Calculated properties

formula & case & method & remark & Hf 4f BE shift vs. the same atom without the defect [eV] \\
\hline
(001)-oriented monoclinic HfO$_2$ on amorphous SiO$_2$ & Hf atom (bonded to 5 O at 1.89 to 2.25 Å and 1 H at 2.01 Å; bonded to the added H; 1.2 Å into the monoclinic HfO2 from the interface) at interstitial H (charge -1; 0.4 Å into the monoclinic HfO2 from the interface) in a stack & r²SCAN ΔSCF on HSE06 geometries & atoms' shifts narrowly missed their lab check; one small model of the interface; the frozen core made Hf's shifts 21% too large in test molecules & -0.59 \\